With DFT (PBE), we obtain for a neutral missing aluminum atom (next to 8 Al and 4 Mg) in Al$_2$Mg (Cmcm, #63) (36-atom host supercell) a N(E) within ~0.4 eV of E$_F$ of 0.440 states/eV per atom.
Calculations on a neutral C vacancy (next to 4 Hf and 2 Zr) in Hf3ZrC4 (Cmmm) (32-atom cell) with optB88-vdW yield a N(E) within ~0.4 eV of E$_F$ of 0.176 states/eV per atom.
With DFT (PBE), we obtain for wolframite-type manganese(II) molybdate (001) (P2/c, #13) (5.0 Å slab) (remark: not the ground state) an electron affinity (EA) of 4.38 eV.
Calculations on the (100) surface of Cd2SeTe (Pmn21) (8.9 Å film) with PBE0@PBE yield an ionization potential of 6.46 eV.
With DFT (PBE), we obtain for the (010) surface of Nb2WMo2 (Fmm2) (9.1 Å film) a theoretical VBM–CBM gap of 0.00 eV.
Calculations on Sn$_2$Au (Fm$\bar{3}$m, #225) with DFT (PBEsol) yield a N(E) within ~0.2 eV of E$_F$ of 0.531 states/eV per atom and a mean carrier speed at the Fermi energy of 9.646 10⁵ m/s.
With HSE06@PBE, we obtain for a two-dimensional structure of gamma-indium(II) selenide (2 ML) an ionization potential of 5.99 eV.
Calculations on the neutral sulfur self-interstitial in ordered W$_{0.5}$Mo$_{0.5}$SSe (P$\bar{6}$m2, #187) (vs. pure elements, 24 atoms/cell) with DFT (LDA) (remark: doubtful: it includes the strain energy of another functional's geometry) yield an energy of formation of 2.46 eV.